DFT results

Formula	System	Functional	Remark	Mean bond length ⟨r⟩ of the stretching bonds [Å]	Cartesian IFC between the bonded atoms in the bond direction [eV/Å²]
otherwise hydrogen-terminated Si(110) surface	band of the Ge-H stretch of GeH bonded to Ge and two Si (one mode per cell) at the reacting site after the step GeH4(g) → GeH3* + H* (at two bonded surface atoms (bare Ge and bare Ge)), 1.3 nm² supercell	r2SCAN+rVV10	the product may have lower forms	1.542	14.8